DFT results

With PBEsol on HSE06 geometries, we obtain for the model's 68 O atoms bonded to two Si in the amorphous SiO2 in a stack of (110) silicon with a nitrided SiO2 dielectric (remark: atoms' shifts narrowly missed their lab check; one small model of the interface) a mean initial-state O 1s binding energy shift relative to the average in the amorphous SiO2 interior of 0.01 eV, a lowest initial-state contribution to the oxygen 1s chemical shift from the mean peak position inside the amorphous SiO2 of -0.34 eV and a maximum initial-state O 1s core-level shift relative to the mean line inside the amorphous SiO2 of 0.45 eV.